1. α-quartz germanium dioxide (P3_121), Gd substituting for Ge: r2SCAN Q_Bader(Gd), q = +3 2.26 e, Q_Bader(Gd), q = +2 2.26 e, Q_Bader(Gd), q = -1 2.21 e
2. Al7BN8 (Cm), Gd on B's site, an ordered alloy: r2SCAN (remark: this charge state isn't settled; may be far off, from a poor partition) Q_Bader(Gd), q = -2 1.88 e